bilayer of ZrSSe (Se-Zr-S from the bottom) on SnS$_2$ in AbC CaB stacking, bottom-up stacking notation, uppercase anions, strained into a commensurate 1×1 cell; rev-vdW-DF2 (remark: not checked against measurements; sensitive to the choice of valence shells); stacking energy relative to AbC AbC 90.39 meV per unit cell; distance from the top atomic plane of the lower layer to the bottom atomic plane of the upper layer 3.632 Å